First-principles data

r²SCAN on r²SCAN+rVV10 geometries gives a surface Zn atom (bonded to 2 F and O, and to F of the adsorbate; 1.1 Å below the adsorbate-free surface's top heavy atom) beside reacted F2 (split into 2 × F (on Zn)) on fluorinated wurtzite ZnO(10-10) slab, 11.9 F per nm² (surface coverage 0.75 nm⁻²) (remark: the surface is metastable, as it has a lower form; other products may be lower) a Bader charge of Zn (ground state) of 1.44 e and a Bader charge of Zn (with the core hole, counting its charge) of 2.04 e. r²SCAN predicts that Zn migration by the vacancy mechanism in Re (space group P63/mmc) (on Re's site, paired with a vacancy of Re) has a Bader charge of Zn (in the lowest state) of 0.09 e, a magnetic moment of Zn (in the lowest state) of 0 μB, a relaxation volume (in the lowest state) of -5.7 Å³ and a shortest Zn-Re distance (in the lowest state) of 2.70 Å. r²SCAN gives one extra Zn atom in dinickel silicide (space group No. 62) (Si-site kick-out, with the displaced Si kept in the cell) a Bader charge of Zn of 0.34 e, a magnetic moment of Zn of 0 μB, a relaxation volume of 20.0 Å³, a shortest Zn-Ni distance of 2.35 Å and a shortest Zn-Si distance of 2.53 Å. r²SCAN gives In on Ga's site next to Zn on Ga's site in beta-Ga2O3 (space group C2/m) (charge -1, on the Ga site with 6 O at 1.94 to 2.07 Å, atom: Zn with 6 O at 1.99 to 2.24 Å, part of the defect) a Bader charge of Zn (ground state) of 1.38 e. r²SCAN predicts that a defect pair of a Sn substitutional on In and a Zn substitutional on Ga in CuAu-I ordered In0.5Ga0.5As (space group No. 115) (In and Ga in alternate (001) planes (the real alloy is mostly random), charge 0, atom: Zn with 4 As at 2.46 to 2.51 Å, part of the defect) has a Bader charge of Zn (ground state) of 0.58 e. r²SCAN predicts that Zn on Ga's site next to interstitial Li in wurtzite GaN (space group P63mc) (charge 0, atom: Zn with 4 N at 1.93 to 2.11 Å and 1 Li at 2.24 Å, part of the defect) has a Bader charge of Zn (ground state) of 1.06 e. r²SCAN predicts that Zn on Ti's site in TiB2 (space group P6/mmm) has a Bader charge of Zn of 0.92 e, a magnetic moment of Zn of 0 μB, a relaxation volume of 1.3 Å³, a shortest Zn-B distance of 2.39 Å and a shortest Zn-Ti distance of 3.01 Å. r²SCAN gives vacancy-mediated Zn diffusion in Ti2CN (space group No. 141) (ordered compound, not a random alloy, X_Ti–V_Ti pair (X = migrating atom)) a Bader charge of Zn (at the transition state) of 0.97 e, a magnetic moment of Zn (at the transition state) of 0 μB, a relaxation volume (at the transition state) of 6.0 Å³, a shortest Zn-N distance (at the transition state) of 2.00 Å, a shortest Zn-C distance (at the transition state) of 2.05 Å and a shortest Zn-Ti distance (at the transition state) of 2.52 Å. r²SCAN gives an Zn atom inserted into amorphous W64B20N16 (optimized from starting points in the largest free-volume pockets, avg. over sites) (remark: a learned potential made the glass) a Bader charge of Zn (at the easiest hop's saddle) of 0.21 e, a Bader volume of Zn (at the easiest hop's saddle) of 11.3 Å³, a magnetic moment of Zn (at the easiest hop's saddle) of 0 μB and a distance from Zn to its nearest atom (at the easiest hop's saddle) of 1.99 Å. r²SCAN predicts that Zn migration by the interstitial mechanism in Ti2AlC (space group P63/mmc) has a Bader charge of Zn (in the lowest state) of -2.17 e, a magnetic moment of Zn (in the lowest state) of 0 μB, a relaxation volume (in the lowest state) of 9.8 Å³, a shortest Zn-Al distance (in the lowest state) of 2.29 Å and a shortest Zn-Ti distance (in the lowest state) of 2.85 Å. r²SCAN predicts that diffusion of interstitial Zn in dimolybdenum nitride (space group No. 141) has a Bader charge of Zn (in the lowest state) of -0.45 e, a magnetic moment of Zn (in the lowest state) of 0 μB, a relaxation volume (in the lowest state) of 15.3 Å³, a shortest Zn-Mo distance (in the lowest state) of 2.32 Å and a shortest Zn-N distance (in the lowest state) of 2.87 Å.